Calculated properties

| Formula | Space group | Theory | Result |
|---|---|---|---|
| CaLa3Sb2Te3 | P63/mcm | PBE | magnetic moment per atom 0.0 μB/atom |
| KLa2Cu2As3 | R3m | r²SCAN | atomic volume 25 Å^3/atom |
| CuMg3O4 | I4/mcm | a test of r2SCAN's magnetic order (no splitting calculated) | HSE06 mean altermagnetic band splitting 0.000 eV |
| Hg2B6O11 | P1 | PBE | atomic volume 37 Å^3/atom |